Computed values

Crystal & Symmetry & System & Method & Remark & Result \\
\hline
cubic Pt & Fm-3m & interstitial carbon (C_{i}) diffusion & RPBE on rescaled r2SCAN geometries & the same calculation in r2SCAN missed its lab check on diffusivities; run without spin, though r2SCAN would give the crystal moments & migration energy for three-dimensional diffusion excluding zero-point energy 1.03 eV; migration energy E_m for three-dimensional diffusion including r2SCAN ZPE 1.00 eV \\
the reaction Ni(dmap)* + H* → Ni* + Hdmap* on Ni-terminated δ-Ni2Si(100) (axes b < a < c) & - & Hdmap: 1-dimethylamino-2-propanol, dmap: 1-dimethylamino-2-propoxide & harmonic transition-state theory on RPBE//rev-vdW-DF2 & the saddle is only one stage's, and another may be higher; DFT didn't follow the whole path & log10 of the forward rate constant in s⁻¹ at 200 °C, per site at unit coverages -0.6; log10 of the forward rate constant in s⁻¹ at 300 °C, per site at unit coverages 1.8; log10 of the forward rate constant in s⁻¹ at 400 °C, per site at unit coverages 3.5; lg(k_rev/s⁻¹) at 300 °C, site-normalised, unit coverages 4.9 \\